[r²SCAN+rVV10] Ca (111) [Fm3̄m]/Ba₃Nb₂O₈ (0001) [R3̄m] junction (remark: this method failed a lab check: work of separation): work of separation W_sep = 0.559 J/m²